Q: What does r2SCAN give for hexagonal PtTe (P6$_3$/mmc)?
A: The length of lattice vector a is 4.239 Å, the lattice constant c is 5.630 Å, the volumetric mass density is 12.23 g/cc, the mean NN distance is 2.819 Å and the average nearest-neighbor distance around Pt (CN = 8) is 2.821 Å.
When PtTe (P63/mmc) is measured, a = 4.14, c = 5.46 Å (NiAs type (B8)).

Q: What does HSE06 give for MgSiAsP (P-4) (2 + 2 superlattice)?
A: The theoretical bandgap energy is 1.9 eV.

Q: What does PBEsol give for orthorhombic As$_2$Ga$_2$InSb (Imm2)?
A: The formation energy per atom is -0.2 eV per atom.

Task: estimate the HSE06 result for cubic Ag$_2$AlY (Fm-3m).
Answer: density of electronic states g(E) within roughly 0.4 eV on either side of the Fermi level 0.306 states/eV per atom

Task: estimate the WC result for trigonal InScTe$_2$ (P-3m1) (1 + 1 superlattice).
Answer: atomic volume 29 Å³/atom

Q: What does PET-OMat-S (machine-learned potential) give for tetragonal ordered Zr$_4$CuAs$_{0.5}$P$_{0.5}$ (P4/m) (2 + 2 superlattice)?
A: The formation energy per atom is -0.5 eV per atom.

Task: estimate the PBEsol+D3 result for AgCuAuInBi2 (Pmm2) (1 + 1 superlattice).
Answer: atomic volume 23 Å³/atom

Q: What does PET-OMAD-S (machine-learned potential) give for trigonal Cu$_2$InSn (P-3m1) (2 + 2 superlattice)?
A: The atomic volume is 18 Å³/atom.

Q: What does LDA give for ZnCdC2N4 (R-3m) (1 + 1 superlattice)?
A: The atomic volume is 11 Å³/atom.

Q: What does HSE12s give for a sheet of Mn2SSe2 (two layers, turned 180°, Se over Se)?
A: The E$_{vac}$ − E$_F$ is 6.1 eV.

Task: estimate the r2SCAN+SOC result for SrLiIn2Sn (I4mm).
Answer: atomic volume 27 Å³/atom

Q: What does r2SCAN give for rhombohedral AgCuGaRuSc$_4$ (R-3m) (2 + 2 superlattice)?
A: The volumetric mass density is 6.011 g/cc, the mean NN distance is 2.791 Å, the length of lattice vector a is 4.663 Å, the lattice constant c is 45.94 Å, the average nearest-neighbor distance around Cu (CN = 14) is 3.031 Å and the average nearest-neighbor distance around Ag (CN = 14) is 3.073 Å.